Calculated properties

formula & symmetry & case & method & result \\
\hline
Ba4SiI4 & C2/m & - & PET-MAD-S 1.6 (machine-learned potential) & lowest zone-centre optic mode frequency (negative when imaginary) 29.58 cm^-1 \\
Fe$_4$Ni$_8$In$_3$Ga & No. 221 & - & MACE-MPA-0 (machine-learned potential) & lowest zone-centre optic mode frequency (negative when imaginary) -35.28 cm^-1 \\
MnNi5Ga4 & P4/mmm & - & PBEsol & lowest zone-centre optic mode frequency (negative when imaginary) 73.41 cm^-1 \\
Al$_2$AsSb & No. 160 & - & SevenNet-l3i5 (machine-learned potential) & lowest zone-centre optic mode frequency (negative when imaginary) 43.56 cm^-1 \\
UCa₂P₂O₁₀ & C2/m, monoclinic & - & PBEsol & lowest zone-centre optic mode frequency (negative when imaginary) -42.39 cm^-1; direction-averaged optical dielectric constant 3.424; directionally averaged long-wavelength refractive index 1.850 \\
Sc$_3$Al$_2$N$_5$ & No. 119 & - & PET-MAD-S 1.6 (machine-learned potential) & lowest zone-centre optic mode frequency (negative when imaginary) 122.4 cm^-1 \\
K$_2$NaP & No. 194 & - & r2SCAN & lowest zone-centre optic mode frequency (negative when imaginary) 68.61 cm^-1 \\
MnFe4Co2Pd & I4/mmm & - & MACE-MPA-0 (machine-learned potential) & lowest zone-centre optic mode frequency (negative when imaginary) 61.63 cm^-1 \\
C4H12F4O2Te2Sn2 & P-1 & - & rVV10 & lowest zone-centre optic mode frequency (negative when imaginary) 45.10 cm^-1 \\
TaSSe & - & two-dimensional (2D) nanosheet, +1% uniaxial strain along a shortest lattice vector & PET-OMat-S (machine-learned potential) & lowest zone-centre optic mode frequency (negative when imaginary) 156.2 cm^-1 \\
Ga$_4$SeS$_3$ & No. 65 & - & PET-OMAD-S (machine-learned potential) & lowest zone-centre optic mode frequency (negative when imaginary) 59.52 cm^-1 \\
HgGaSbS & R3m & - & PBEsol & lowest zone-centre optic mode frequency (negative when imaginary) 28.21 cm^-1 \\
TiPt$_2$Al & No. 123 & -3% biaxial strain in the (001) plane, other dimensions held & PBEsol & lowest zone-centre optic mode frequency (negative when imaginary) 89.44 cm^-1 \\
Li2PbSn & F-43m & - & SevenNet-0 (machine-learned potential) & lowest zone-centre optic mode frequency (negative when imaginary) 79.98 cm^-1 \\
Cd5SeTe4 & I-4m2 & - & Stillinger-Weber (force field) & lowest zone-centre optic mode frequency (negative when imaginary) 41.68 cm^-1 \\
Cd$_5$S$_2$SeTe$_2$ & No. 107 & - & PET-MAD-S 1.6 (machine-learned potential) & lowest zone-centre optic mode frequency (negative when imaginary) 19.25 cm^-1 \\